formula	system	theory	remark	result
the aqueous cleavage of the Ge-Ge bond of Ge(GeH3)2(OH)-GeH3 (a cluster model of germanium) by HF	3 further explicit waters, etchant at 1 mol/L, direct path with no adduct	PBE0-D3(BJ)/SMD//B3LYP-D4	this method missed its lab check; ωB97M-V's barriers for Ge and SiGe are far above those from measured etch rates	ΔG‡(25 °C, largest rise from reactants or any earlier minimum) 137.6 kJ mol⁻¹; decadic logarithm of the Eyring–Polanyi rate per bond in s⁻¹ at 25 °C with etchant at 1 mol dm⁻³ -11.3
cleavage of the Si–Cl bond in the SiH(SiH3)2–Cl cluster model of halogen-etched silicon by OH⁻ in aqueous solution	adduct-free direct pathway, 1 M etchant, 3 added explicit waters	ωB97M-V/SMD//B3LYP-D4	this method missed its lab check; rough, as its top isn't a saddle	ΔG‡(25 °C, largest rise from reactants or any earlier minimum) 36.2 kJ mol⁻¹; decadic logarithm of the Eyring–Polanyi rate per bond in s⁻¹ at 25 °C with etchant at 1 mol dm⁻³ 6.5
aqueous cleavage of the Si-O bond of SiF-O at a corner of the cage Si4O6, whose other corners bear H (a cluster model of SiO2) by H3PO4	3 additional explicit water molecules, 1 M etchant, associative pathway, not the lowest path found	r2SCAN-D4/SMD//B3LYP-D4	this method missed its lab check	ΔG‡(25 °C, largest rise from reactants or any earlier minimum) 32.5 kJ mol⁻¹
F⁻-promoted hydrolytic rupture of the silicon–silicon bond in a Si(OH)3-SiH3 cluster representing silicon in aqueous medium	3 extra explicit H2O, [etchant] = 1 M, associative pathway	r2SCAN-D4/SMD//B3LYP-D4	this method missed its lab check	ΔG‡(25 °C, largest rise from reactants or any earlier minimum) 68.4 kJ mol⁻¹; decadic logarithm of the Eyring–Polanyi rate per bond in s⁻¹ at 25 °C with etchant at 1 mol dm⁻³ 0.8
the aqueous cleavage of the Si-P bond of SiH2(OH)-PH2 (a cluster model of phosphorus-doped silicon) by water	3 further explicit waters, in pure water, an alternative to the lowest path found, direct path with no adduct	r2SCAN-D4/SMD//B3LYP-D4	this method missed its lab check; rough, as a constrained structure stands in for a saddle	ΔG‡(25 °C, largest rise from reactants or any earlier minimum) 87.0 kJ mol⁻¹
Si–O bond cleavage in Si(OH)F2-OSiH3 (a cluster model of SiO2) by HF2⁻ in aqueous solution	2 additional explicit water molecules, 1 M etchant, associative pathway, not the lowest path found	r2SCAN-D4/SMD//B3LYP-D4	this method missed its lab check	ΔG‡(25 °C, largest rise from reactants or any earlier minimum) 31.5 kJ mol⁻¹
the aqueous oxidation of the Si-H bond of Si(GeH3)F2-H (a cluster model of SiGe) by HO2⁻	3 further explicit waters, etchant at 1 mol/L, an alternative to the lowest path found, multistep oxidation	ωB97M-V/C-PCM//B3LYP-D4	this method missed its lab check; rough, as a constrained structure stands in for a saddle; probably too high, as this functional overestimates saddles with a long O-O bond	ΔG‡(25 °C, largest rise from reactants or any earlier minimum) 80.9 kJ mol⁻¹
attack of NH3(aq) that breaks the Si–N bond of Si(NH2)3-NHSiH3 (a cluster representing silicon nitride)	3 extra explicit H2O, [etchant] = 1 M, associative pathway	LC-ωPBE-D3(BJ)/SMD//B3LYP-D4	this method missed its lab check; ωB97M-V's Si-N barriers are far below those from measured etch rates	ΔG‡(25 °C, largest rise from reactants or any earlier minimum) 102.3 kJ mol⁻¹; decadic logarithm of the Eyring–Polanyi rate per bond in s⁻¹ at 25 °C with etchant at 1 mol dm⁻³ -5.1